First-principles data

reaction MoCpN(CO)* → MoCp(CO)* + N* on Mo(110) by harmonic transition-state theory on rev-vdW-DF2 (remark: this method missed its lab check on barriers) => log10 of the forward rate constant in s⁻¹ (200 °C) 4.2, log10 of the forward rate constant in s⁻¹ (300 °C) 5.8, log10 of the forward rate constant in s⁻¹ (400 °C) 6.9
dissociation of adsorbed CF2 into adsorbed CF and F on C-precovered Ru(0001) (3.9 C atoms per nm²), periodic surface cell of 1.02 square nanometres by harmonic transition-state theory on RPBE//rev-vdW-DF2 (remark: the search may have missed a lower arrangement of the layer) => log10 of the forward rate constant in s⁻¹ (200 °C) 9.9, log10 of the forward rate constant in s⁻¹ (300 °C) 10.4, log10 of the forward rate constant in s⁻¹ (400 °C) 10.7, log10 of the backward rate constant in s⁻¹ (300 °C, per site at unit coverages) 5.1